Calculated properties

GGA-PBE predicts that Rb2CrMoF6 (space group Fm-3m) has a formation energy of -2.19 eV atom⁻¹.

GGA-PBE gives HgTiO3 (space group R-3c) a net magnetic moment μ of 0.00 Bohr magnetons per atom.

r²SCAN+D4 gives (H3O)IO3 (space group R3c) a volume of 10.4 Å³ per atom.

GGA-PBE predicts that TiTaAl6 (space group P4/mmm) has a formation energy of -0.36 eV atom⁻¹.